GGA-PBEsol run on Au [Fm-3m], Y on Au's site at the 1/2⟨110⟩ 60° dislocation, Burgers vector 1/2⟨110⟩, line along ⟨110⟩, glide plane (111), one defect per 8.7 Å of line finished: distance from Y to its nearest atom (at the core) = 2.87 Å, Löwdin charge of Y (at the core) = -0.21 e, distance of its best site from the core's centre = 3.8 Å, excess Voronoi volume of its best site in the clean core = 4.7 %